Within r²SCAN, BaIn₂F₈ in #12 is found to have a root-mean-square displacement of Ba along one axis at 0 K of 0.036 Å, a root-mean-square displacement of In along one axis at 0 K of 0.033 Å and a root-mean-square displacement of F along one axis at 0 K of 0.061 Å.
Within r²SCAN, A15 Nb₃Ir is found to have a root-mean-square displacement of Nb along one axis at 0 K of 0.033 Å and a root-mean-square displacement of Ir along one axis at 0 K of 0.029 Å.
Li₂RuF₆ in #136 was studied in r²SCAN, where its root-mean-square displacement of Li along one axis at 0 K equals 0.089 Å, its root-mean-square displacement of Ru along one axis at 0 K equals 0.034 Å and its root-mean-square displacement of F along one axis at 0 K equals 0.063 Å.
Within r²SCAN, CeHf₃O₈ in #1 is found to have a root-mean-square displacement of Ce along one axis at 0 K of 0.029 Å, a root-mean-square displacement of Hf along one axis at 0 K of 0.027 Å and a root-mean-square displacement of O along one axis at 0 K of 0.054 Å.